Task: estimate the HISS result for Ba₃GeAlSn₂ (space group Imm2) (-1.5% axial strain in the [100] direction).
Answer: density of states within about 0.2 eV of the Fermi energy 0.459 states/eV per atom, E_strained − E_unstrained 1.620 meV atom⁻¹ and σ (uniaxial, tension positive) -0.962 GPa

Q: What does GGA-PBEsol give for Ta₆WMo (space group I4/mmm) (+0.5% isotropic strain within the (110) plane)?
A: The density of states within about 0.2 eV of the Fermi energy is 1.075 states/eV per atom, the E_strained − E_unstrained is 0.942 meV atom⁻¹ and the average in-plane stress (tensile positive) is 1.603 GPa.

Q: What does OFR2 give for CrPt₆Al (space group P4/mmm)?
A: The density of states within about 0.2 eV of the Fermi energy is 1.057 states/eV per atom, the spin polarization near E_F is 43.23 % and the largest local spin magnetic moment μ_spin is 2.852 μ_B.

Q: What does GGA-PBEsol give for Ta2Nb2VN5 (space group P-6m2) (+1.5% biaxial strain in the (0001) plane)?
A: The density of states within about 0.2 eV of the Fermi energy is 0.123 states/eV per atom, the E_strained − E_unstrained is 10.68 meV atom⁻¹ and the average in-plane stress (tensile positive) is 11.06 GPa.

Q: What does GGA-PBEsol give for GaAlNSb (space group P2/m) (remark: doubtful)?
A: The density of states within about 0.2 eV of the Fermi energy is 0.240 states/eV per atom.

Q: What does mBEEF give for In2Cu3 (space group R-3m)?
A: The density of states within about 0.2 eV of the Fermi energy is 0.346 states/eV per atom.

Q: What does TASK give for Ti₃S₂Se₂Te₂ (space group P3m1)?
A: The density of states within about 0.2 eV of the Fermi energy is 0.507 states/eV per atom.

Q: What does mBEEF give for TaMnRh₆ (space group P4/mmm)?
A: The density of states within about 0.2 eV of the Fermi energy is 0.812 states/eV per atom, the spin polarization near E_F is 17.36 % and the largest local spin magnetic moment μ_spin is 3.920 μ_B.